Computed values

Crystal; Symmetry; Case; Functional; Result
monoclinic ordered Sn0.5Ge0.5Se; No. 6; -; GGA-PBEsol; lowest optical phonon at the zone centre (negative if imaginary) 51.53 cm⁻¹
orthorhombic CoAuSi2; No. 31; uniaxial [100] strain of -2.4%; GGA-PBE; "density of states within about 0.2 eV of the Fermi level 0.367 states/eV per atom; energy relative to the unstrained cell 2.693 meV/atom; uniaxial stress, positive in tension -2.406 GPa"